DFT results

With r2SCAN, we obtain for monoclinic GdMoO4F [P21/c, #14] (at a temperature of 300 K) an a-axis phonon thermal conductivity κ_ph of 2.1 W/(m·K), a b-axis lattice thermal conductivity of 1.8 W/(m·K) and a lattice thermal conductivity along [001] of 2.4 W/(m·K).

With r2SCAN, we obtain for monoclinic Ag2MgSiSe3S [Cm, #8] (at a temperature of 300 K) a phonon thermal conductivity (κ_ph) of 0.70 W/(m·K), a lattice thermal conductivity κ_l in the absence of isotopic disorder of 0.71 W/(m·K), a κ_L at 100 nm grain size of 0.59 W/(m·K), a phonon thermal diffusivity D_ph of 0.44 mm²/s, a C_V of 1.57 MJ/(m³ K) and an anharmonic phonon line width in % of frequency (heat-capacity-weighted average) of 7.0.

Calculations on rhombohedral Rb2CaP2O6 [R-3m, #166] (at a temperature of 300 K) with r2SCAN yield an a-axis phonon thermal conductivity κ_ph of 2.5 W/(m·K), a b-axis lattice thermal conductivity of 2.5 W/(m·K) and a lattice thermal conductivity along [001] of 1.9 W/(m·K).

With r2SCAN+U, we obtain for Mn2Ge3O8 [C2/m] (at 300 K) an a-axis phonon thermal conductivity κ_ph of 9.5 W/(m·K), a b-axis lattice thermal conductivity of 11 W/(m·K) and a lattice thermal conductivity along [001] of 14 W/(m·K).